Computed values

Task: estimate the r²SCAN+rVV10 result for Cs<sub>3</sub>Ca<sub>2</sub>Cl<sub>6</sub> (I4/mmm).
Answer: number of electrons in occupied 5p states per Cs atom 6.0, occupied Cs 5p band centre relative to the VBM -10.10 eV, number of electrons in occupied 3p states per Cl atom 5.8 and occupied Cl 3p band centre relative to the VBM -5.18 eV